r²SCAN run on Ba4Hg2BiAsSb2 [Pm, no. 6] finished: minimum optical phonon frequency ω_min at the Γ point (imaginary modes negative) = 39.75 cm⁻¹